{"compound": "Ru2Al3", "space_group": "I4/mmm", "system": "+0.75% uniaxial strain along [100]", "method": "r2SCAN meta-GGA", "volume per atom [Å3/atom]": 13.6}
{"compound": "ZrTi2VC4", "space_group": "No. 12", "system": "(001) plane strained biaxially by -1.2%", "method": "GGA-PBEsol", "volume per atom [Å3/atom]": 10.1}
{"compound": "CH4N2O", "space_group": "No. 129", "method": "rev-vdW-DF2", "volume per atom [Å3/atom]": 8.9}
{"compound": "Cu2AuGaSe4", "space_group": "I-42m", "method": "GGA-PBEsol", "volume per atom [Å3/atom]": 22.0}